Simulation summary

Within r²SCAN+rVV10, a monoclinic HfZrO4(001)/Nb(100) stack (remark: this method missed its lab check) is found to have a static permittivity of the film's bulk crystal along the normal of 19.9 and an electronic permittivity of the film's bulk crystal along the normal of 4.82. Within r²SCAN+rVV10, a Si2CN4(100)/Pt(111) stack (remark: this method missed its lab check) is found to have a static permittivity of the film's bulk crystal along the normal of 5.17 and an electronic permittivity of the film's bulk crystal along the normal of 2.85. Within r²SCAN+rVV10, a HfO2(010) [Pbca]/Mo(100) stack (remark: this method missed its lab check) is found to have a static permittivity of the film's bulk crystal along the normal of 22.4 and an electronic permittivity of the film's bulk crystal along the normal of 4.88. a LaLuO3(100)/Pt(100) stack was studied in r²SCAN+rVV10 (remark: this method missed its lab check), where its static permittivity of the film's bulk crystal along the normal equals 25.0 and its electronic permittivity of the film's bulk crystal along the normal equals 4.44. Within r²SCAN+rVV10, a BaZrO3(100)/RuAl(100) stack (remark: this method missed its lab check) is found to have a static permittivity of the film's bulk crystal along the normal of 50.1 and an electronic permittivity of the film's bulk crystal along the normal of 4.51. Within r²SCAN+rVV10, P42/mnm MgF2(100) on P-6m2 WN(10-10), which rearranged (remark: this method missed its lab check) is found to have a static permittivity of the film's bulk crystal along the normal of 5.29 and an electronic permittivity of the film's bulk crystal along the normal of 1.96. a trigonal La2O3(0001)/Mo2N(101) stack was studied in r²SCAN+rVV10 (remark: this method missed its lab check), where its static permittivity of the film's bulk crystal along the normal equals 24.9 and its electronic permittivity of the film's bulk crystal along the normal equals 4.42. a SiO2(100) [I-42d]/NiAl(110) stack was studied in r²SCAN+rVV10 (remark: this method missed its lab check), where its static permittivity of the film's bulk crystal along the normal equals 3.75 and its electronic permittivity of the film's bulk crystal along the normal equals 2.20. Pnma CaZrO3(010) on monolayer WSe2 was studied in r²SCAN+rVV10 (remark: this method missed its lab check), where its static permittivity of the film's bulk crystal along the normal equals 49.4 and its electronic permittivity of the film's bulk crystal along the normal equals 4.23. a Zr3GeO8(103)/NiAl(110) stack was studied in r²SCAN+rVV10 (remark: this method missed its lab check), where its static permittivity of the film's bulk crystal along the normal equals 19.2 and its electronic permittivity of the film's bulk crystal along the normal equals 4.68. Within r²SCAN+rVV10, a trigonal La2O3(0001)/Cu(111) stack (remark: this method missed its lab check) is found to have a static permittivity of the film's bulk crystal along the normal of 24.9 and an electronic permittivity of the film's bulk crystal along the normal of 4.42. a PbZrO3(001) (distorted by relaxation)/VN(100) stack was studied in r²SCAN+rVV10 (remark: this method missed its lab check), where its static permittivity of the film's bulk crystal along the normal equals 89.1 and its electronic permittivity of the film's bulk crystal along the normal equals 5.72. Within r²SCAN+rVV10, a HfO2(011) [Pbca]/Al(111) stack (remark: this method missed its lab check) is found to have a static permittivity of the film's bulk crystal along the normal of 19.6 and an electronic permittivity of the film's bulk crystal along the normal of 4.79. Within r²SCAN+rVV10, Pnma LaScO3(100) on Pm-3m FeCo(110) (remark: this method missed its lab check) is found to have a static permittivity of the film's bulk crystal along the normal of 28.2 and an electronic permittivity of the film's bulk crystal along the normal of 4.65. Within r²SCAN+rVV10, Ia-3 Lu2O3(110) on Fm-3m NiSi2(110) (remark: this method missed its lab check) is found to have a static permittivity of the film's bulk crystal along the normal of 11.8 and an electronic permittivity of the film's bulk crystal along the normal of 3.94. a hexagonal BN(0001)/graphene stack was studied in r²SCAN+rVV10 (remark: this method missed its lab check), where its static permittivity of the film's bulk crystal along the normal equals 3.34 and its electronic permittivity of the film's bulk crystal along the normal equals 2.77.